## Co10NiPd in P3m1
PET-OMat-S (machine-learned potential) results
elastic stiffness constant C44: 74.50 GPa
Hill-averaged Poisson ratio: 0.265
longitudinal wave velocity of the polycrystalline aggregate: 5.501 km s⁻¹
vt (polycrystal): 3.111 km s⁻¹
Debye temperature derived from elastic moduli: 459.4 K

## In2AlGaO6 in R3
SevenNet-0 (machine-learned potential) results
elastic stiffness constant C44: 57.48 GPa
Hill-averaged Poisson ratio: 0.310
longitudinal wave velocity of the polycrystalline aggregate: 6.236 km s⁻¹
vt (polycrystal): 3.271 km s⁻¹
Debye temperature derived from elastic moduli: 488.9 K